interstitial H in amorphous In-Hf oxide (In:Hf = 5:1), 18 sampled sites that can trap electrons, Fermi level at the conduction band minimum by DD-PBE0 (remark: a learned potential made the glass; not checked against measurements) → share of sites whose stable charge is +1 94 %, share of sites whose stable charge is -1 6 %
substitutional hydrogen on an oxygen site, H_O, in amorphous indium tin zinc oxide (In:Sn:Zn = 1:1:1), sample size 12 (sites that can act as electron traps), Fermi level at E$_{C}$ by HSE06 (remark: a learned potential made the glass; not checked against measurements) → share of sites whose stable charge is +1 100 %
H interstitial in amorphous In-W-O (In:W = 14:1), sample size 17 (sites that can act as electron traps), Fermi level at E$_{C}$ by HSE06 (relaxed in HSE06) (remark: a learned potential made the glass; not checked against measurements; single trapped electrons weren't searched, and may be lower in hybrids) → share of sites whose stable charge is +1 100 %
substitutional hydrogen on an oxygen site, H_O, in amorphous indium tin zinc oxide (In:Sn:Zn = 4:1:1), sample size 11 (sites that can act as electron traps), Fermi level at E$_{C}$ by HISS (remark: a learned potential made the glass; not checked against measurements) → share of sites whose stable charge is +1 100 %